{"compound": "RhCl(CO)2(ads) → Rh(CO)2(ads) + Cl(ads) on the Rh(100) surface", "method": "rev-vdW-DF2", "remark": "it probably has a faster way to split", "Rh-Cl distance in the transition state (breaking bond) [Å]": 3.14, "magnitude of the transition state's imaginary frequency (rigid slab) [cm-1]": 27, "net Bader charge on the adsorbate in the transition state [e]": -0.64, "zero-point correction to the forward barrier [eV]": -0.01}